Calculated properties

Q: What does r²SCAN give for the ReBa2O5(101) surface in Pnma (top layer 2 O, then Ba)?
A: The work function Φ is 2.2 eV.

Q: What does r2SCAN+rVV10 give for the Ba2SiTe2Se2(001) surface in P21/m (top layer Ba, then Te, from the bulk band edges)?
A: The VBM depth below vacuum is 3.9 eV.